Calculated properties

C18H24Cl2N4O2 (space group P-1) | r2SCAN+rVV10 | enthalpy of formation: -0.3 eV atom⁻¹
Nb3Ni3Rh2 (space group Pmmm) | r²SCAN | enthalpy of formation: -0.3 eV atom⁻¹
CuFeRhO4 (space group C2221) | r2SCAN+U | enthalpy of formation: -1.2 eV atom⁻¹
Ba2CuAu6Ge (space group R-3m) | r²SCAN | enthalpy of formation: -0.5 eV atom⁻¹
CaFe2(PO4)2 (space group C2/c) | r2SCAN+U | enthalpy of formation: -2.5 eV atom⁻¹
Sc2Fe3Al (space group R-3m) | r²SCAN | enthalpy of formation: -0.3 eV atom⁻¹
Er6MnTe2 (space group P-62m) | r2SCAN+rVV10 | enthalpy of formation: -0.7 eV atom⁻¹
Na3TlPu2Se6 (space group C2/m) | r2SCAN+rVV10 | enthalpy of formation: -1.4 eV atom⁻¹